First-principles data

Task: estimate the DD-PBE0 on HSE06 geometries result for N on O's site next to a vacancy of Y in cubic Y2O3 (Ia-3) (charge -3, spin 1/2, on the Y site with 6 O at a mean 2.28 Å, about C1 symmetry, nucleus: Y with 1 N at 2.23 Å and 5 O at 2.23 to 2.43 Å, 2.23 Å from the atom with the most spin).
Answer: net spin on the atom (in its Voronoi cell) 0.002 electrons